Computed values

compound, space group, case, theory, remark, result
Y2SeSCl2, Pmm2, -, r2SCAN+D3(BJ), -, Γ-point frequency of the computational cell's topmost phonon branch 279.7 1/cm; ΔH_mix relative to YSCl (Pmmn) and YSeCl (Pmmn) 10.04 meV/atom
Cd2ZnS3, P63mc, -, SCAN+rVV10, doubtful: it includes the strain energy of another functional's geometry, formation enthalpy -0.81 eV/atom
Hf2GaO, R3m, -, GGA-PBEsol, -, average volume per atom 15.1 Å³ per atom
B7P2Bi3Sb2, R3m, -, PBEsol0, -, "computed direct gap E_g,dir 1.480 eV"
ordered Sn0.5Si0.5S2, I-4, -, PET-OMat-S (machine-learned potential), -, lowest zone-center optical phonon frequency (negative if imaginary) 83.63 1/cm; average lattice thermal conductivity at room temperature 4.483 W/(m K); lattice thermal conductivity κ_⊥ (normal to c) at room temperature 4.397 W/(m K); lattice thermal conductivity κ_L along c at room temperature 4.655 W/(m K); average lattice thermal conductivity of the isotopically pure crystal at room temperature 4.553 W/(m K)
Pd9CdIn2, P-3m1, -, r²SCAN, -, computed energy gap 0.00 eV
Fe2AlSi, P4/mmm, -2.4% biaxial strain in the (100) plane, DFT-LDA, -, N(E) within ~0.2 eV of E_F 0.787 states/eV per atom; average v_F 3.024 10⁵ m/s; energy difference ΔE with respect to the unstrained lattice 16.32 meV/atom; direction-averaged in-plane stress σ_ip (positive for tension) -10.97 GPa
orthorhombic AgCNS, -, "-3% biaxial strain in the (001) plane, other dimensions held", DFT-LDA, -, energy difference ΔE with respect to the unstrained lattice 8.285 meV/atom; direction-averaged in-plane stress σ_ip (positive for tension) -2.710 GPa